{"compound": "Au8Sb", "space_group": "#139", "method": "r2SCAN", "plasma frequency [eV]": 5.65, "rms Fermi velocity [×10⁵ m/s]": 8.58, "resistivity times mean free path [×10⁻¹⁶ Ω m²]": 14.0, "lowest plasma frequency [eV]": 5.41, "highest plasma frequency [eV]": 6.11, "resistivity times mean free path along best axis [×10⁻¹⁶ Ω m²]": 11.9}
{"compound": "Ba2MnIrO6", "space_group": "Fm-3m", "method": "r²SCAN+U", "magnetisation [T]": 0.17}
{"compound": "C16H11OCl", "space_group": "P1", "method": "HSE06", "theoretical band gap [eV]": 3.02}
{"compound": "C5H2N2O6U", "space_group": "#15", "method": "r²SCAN + SOC", "valence spin splitting [meV]": 0.00, "valence spin splitting coefficient α [eV Å]": 0.00, "conduction spin splitting [meV]": 0.00, "conduction spin splitting coefficient α [eV Å]": 0.00}
{"compound": "Ba2InAl", "space_group": "Amm2", "method": "r2SCAN", "absorption of a small sphere in water (400 to 700 nm) [μm²/μm³]": 21, "absorption of a small sphere in water (700 to 1350 nm) [μm²/μm³]": 7.0}
{"compound": "LuNb3O24P6", "space_group": "#146", "method": "r2SCAN", "energy above hull [meV/atom]": 0.0, "cohesive energy [eV/atom]": 6.02, "density [g/cm³]": 3.43}
{"compound": "Ba2FN", "space_group": "#166", "method": "r2SCAN", "elastic constant (C11) [GPa]": 93.5, "elastic constant (C12) [GPa]": 36.2, "elastic constant (C13) [GPa]": 35.3, "elastic constant (C33) [GPa]": 72.7, "elastic constant (C44) [GPa]": 24.4, "elastic constant (C14) [GPa]": 5.1}
{"compound": "Ga3Ir4Sc", "space_group": "#123", "system": "Ir-193 Mossbauer data", "method": "r2SCAN", "isomer shift against Ir metal (Ir) [mm/s]": -0.75}